At the transition-state theory on r²SCAN+rVV10 level, one HCl molecule in amorphous SiCN:H dielectric whose H atomic fraction is 39% (represented by Si36N22C28H54) (one amorphous cell, at the diffusion path's bottleneck, nearest atom 0.97 Å from its center in the gas-free matrix, minimum penetrant–matrix distance H–H 1.86 Å) (remark: not checked against measurements; the glass is a bond-switching model; for the intact gas, which may also react with the glass; the gas reacts beyond the saddle; one of the path's saddles is unconfirmed, so the barrier may be too low; the top is approximate, as no saddle converged; uncertain by an order of magnitude or more; a real film may be far more permeable) shows a log10 of the permeability in mol/(m s Pa) (that cell's, dilute gas, 200 °C) of -22.6 and a log10 of the permeability in mol/(m s Pa) (that cell's, dilute gas, 400 °C) of -20.2.